Formula; Space group; Case; Theory; Remark; Result
Au₂Ag₈In; C2/m; (110) facet, 7.9 Å thick film; AM05; doubtful; electronic density of states near the Fermi level (within about 0.2 eV) 0.320 states/eV per atom
Sr2PdAg3Sb4; P-4m2; neutral Ag-on-Sb antisite (site 3 of 3), 40-atom cell, from the pure elements; r²SCAN+SOC; doubtful: it includes the strain energy of another functional's geometry; formation energy E_f 1.36 eV
Ba₂AuCuAs₂; P6̄m2; (112̄0) facet, 8.8 Å thick film; hybrid DFT (HSE06); -; CBM depth below vacuum 2.49 eV
La₃Ni₄Ga₂; C2/m; -; hybrid DFT (HSE06); doubtful: it includes the strain energy of another functional's geometry; formation enthalpy -0.51 eV per atom
PbZn3SSe3; Pmm2; -; DFT-PBEsol; -; atomic volume 24.7 Å³/atom
CuAl₂O₄; Fd3̄m; B atom occupying an Al lattice site, substituted fraction x = 1/16; r²SCAN+D3(BJ)-ATM; -; "electronic density of states near the Fermi level (within about 0.4 eV) 0.141 states/eV per atom; spin polarization P close to the Fermi level -92.70 %; net spin magnetic moment per cell 8 μB; largest atomic spin magnetic moment 0.705 μB"
V₃Pd₂; I4/mmm; neutral vanadium vacancy (8-fold site), vanadium-rich, 25 atoms/cell; DFT-PBEsol; -; formation energy E_f 2.65 eV
BaScIrO₆; P312; (112̄0) facet, 5.3 Å thick film; DFT-PBEsol; -; largest atomic spin magnetic moment 0.000 μB